First-principles data

Q: What does r²SCAN give for an O atom (bonded to 2 In and 1 Zn at 1.96 to 2.08 Å) in reduced-density amorphous InGaZnO₄ (ρ = 4.75 g cm⁻³) (quenched sample no. 5, free of defects) (remark: such values missed their lab check; a learned potential made the glass)?
A: The nuclear quadrupole coupling constant C_Q of ¹⁷O is 4.31 MHz and the η (EFG) is 0.57.

Task: estimate the RPBE//r2SCAN+rVV10 result for the etch step (*Ge)SiF3 → *GeF + SiF2(g) (SiF2 leaving; once the site has reacted with 2 F2; Ge in place of three of the site's Si neighbours) on Si(100)-(2×1), with one F on each dimer atom (1.18 nm² cell) (remark: r2SCAN+rVV10 missed its lab check on desorption).
Answer: ΔE_rxn (to separated products) 2.09 eV and desorption energy of the gaseous reaction product -0.06 eV

Task: estimate the ωB97X-D3(BJ) result for gaseous WO2Cl2⁺ (doublet, cation of: dichlorodioxotungsten).
Answer: angle between two W–O bonds 100 °

Q: What does r2SCAN+rVV10 give for Hf₀.₅Zr₀.₅O₂ (polar orthorhombic Pca2₁) doped with Sc on 6.25% of the cation sublattice and charge-balanced by vacancies on 1.56% of O sites (single-domain (001) epitaxial film at -3% in-plane biaxial strain, single Hf₁₅Zr₁₅Sc₂O₆₃ SQS, 1 ∥ long axis, 3 ∥ polarization defined relative to the fluorite phase) (remark: not checked against measurements)?
A: The elastic stiffness coefficient c44 (Voigt notation) is 89 GPa, the elastic stiffness coefficient c55 (Voigt notation) is 101 GPa and the elastic stiffness coefficient c66 (Voigt notation) is 146 GPa.